PET-OMAD-S (machine-learned potential) predicts that Mo2Si (I4/mcm) (shear strain of +5.4% between the [100] and [001] directions) has a lowest optical-branch frequency at the BZ center (negative for an imaginary mode) of 159.8 cm-1.